magnesium orthovanadate (Cmce, orthorhombic), Au_{V}, 1-in-4 replacement / OFR2 (remark: doubtful: the moment doesn't fit the electron count, so bands are partly filled on this k-mesh) / cell spin magnetic moment: 1.5 Bohr magnetons / largest on-site spin moment: 0.354 Bohr magnetons
Hf2NbGa (P4/mmm) / hybrid DFT (HSE06) / calculated bandgap energy: 0.00 eV
copper tin telluride Cu₂SnTe₃ (Imm2, orthorhombic), (100) surface plane, slab thickness = 4.3 Å / hybrid DFT (HSE06) (remark: doubtful: it includes the strain energy of another functional's geometry) / surface formation energy: 0.25 J/m²
Sc2FeCo3 (R-3m), Hf substituting for Sc, 1 in 8 / DFT (r2SCAN) / a-axis length: 4.968 angstrom / length of lattice vector c: 11.68 angstrom / mean dopant–neighbour distance over the 16 closest atoms: 2.902 angstrom / volumetric strain based on volume per atom: -0.180 %
WFe₂Ni intermetallic (I-4m2, tetragonal), (100) surface plane, slab thickness = 5.4 Å / r²SCAN+rVV10 (remark: doubtful: it includes the strain energy of another functional's geometry) / surface formation energy: 3.25 J/m²
La₁₂Y₃In intermetallic (P4/mmm, tetragonal), neutral Inᵢ, vs. pure elements, 32 atoms/cell / PET-OMat-S (machine-learned potential) / formation energy: 0.58 eV
GdNiAl intermetallic (P-62m, hexagonal), (10-10) surface plane, slab thickness = 11.8 Å / HISS (remark: doubtful: it includes the strain energy of another functional's geometry) / surface formation energy: 1.49 J/m²
W₂Cr intermetallic (I4/mmm, tetragonal), (110) surface plane, slab thickness = 10.8 Å / DFT-PBEsol / workfunction: 4.87 eV
scandium indium chromium oxide Sc₃InCr₂O₁₂ (Amm2, orthorhombic) / GW (G₀W₀@r²SCAN) / onset of the high-absorption region (α ≥ 10/μm): 4.291 eV / optical reflectance for 589 nm light: 15.01 % / refractive index at a wavelength of 589 nm: 2.265 / extinction coefficient k at 589 nm: 0.000 / refractive index at a wavelength of 193 nm: 1.975 / extinction coefficient k at 193 nm: 1.247
Hf3S4Te2 (C2/m) / HSE06+D3(BJ) (remark: doubtful: the average over energy may be far from the value at the Fermi level itself, and can even change the other way) / density of states within about 0.4 eV of the Fermi energy: 0.082 states/eV per atom
zirconium disulfide (R-3m, rhombohedral), ultrathin sheet, 2 ML / N12 / CBM effective mass: 0.52 mₑ
copper germanium telluride (Fdd2, orthorhombic) / PBEsol+D3(BJ) / density of states within about 0.4 eV of the Fermi energy: 0.269 states/eV per atom